At the WC level, ordered Sc0.5Al0.5N (Pmmn) shows a calculated E_g of 0.79 eV. At the r²SCAN+rVV10 level, Ti2TaCN2 (Imm2) shows a ΔH_f of -1.54 eV per atom. According to r2SCAN, Fe5Ni intermetallic (P4/mmm) (-1.5% [001] uniaxial strain) (remark: not the ground state) has a unit cell dimension a of 2.487 Å, a lattice parameter c of 11.35 Å, a mass density of 7.994 g/cm3, an average distance from each atom to its closest neighbor of 2.487 Å, a minimum distance from Ni to its nearest neighbors of 2.487 Å and a maximum first-shell Ni–neighbour separation r_max of 2.489 Å. At the HSE06 level, ZnBe4SSe4 (I-4m2) shows a ΔH_f of -0.94 eV per atom.